TaRu (P4/mmm), +2% biaxial strain in the (110) plane; DFT-PBEsol; strain along the (110) plane normal: -2.412 %
monoclinic NiCoFe$_{4}$ (Pm, no. 6); PET-OMat-S (machine-learned potential); B$_{0}$: 171 GPa
monoclinic HfSi$_{2}$N$_{4}$ (Pm, no. 6), pressure: 10 GPa; DFT-PBEsol; volume: 11.1 Å³/atom
tetragonal Mg$_{3}$F$_{2}$Br$_{4}$ (I4/mmm, no. 139); HSE06@PBE; theoretical direct band gap: 4.476 eV
hexagonal MoSnS$_{4}$ (P$\bar{6}$m2, no. 187); r2SCAN+rVV10 (remark: doubtful: the gap is so narrow that the bands may be inverted); hole effective mass (harmonic mean over directions): 0.940 m_e
MoTe$_{2}$, isolated sheet; DFT-HSE06; electron affinity χ: 3.51 eV
cubic Al$_{4}$SbP$_{3}$ (P$\bar{4}$3m, no. 215), uniaxial strain ε = +2% along [001]; DFT-PBEsol; strain energy: 2.092 meV/atom; uniaxial stress (tension positive): 1.548 GPa
hexagonal InTe (P6$_{3}$/mmc, no. 194); MS2 (remark: doubtful: it includes the strain energy of another functional's geometry); ΔH$_{f}$: -0.26 eV/atom; vs experimental value: InTe (I4/mcm): formation enthalpy = -17.2 kcal/mol (298 K)